Calculated properties

β1-Cu3Al (Fm-3m), -1.5% uniaxial strain along [111] by BLYP -> electronic density of states near the Fermi level (within about 0.2 eV) 0.269 states/eV per atom, average Fermi velocity 12.02 10⁵ m/s, strain energy 1.954 meV per atom, uniaxial normal stress (compression negative) -3.592 GPa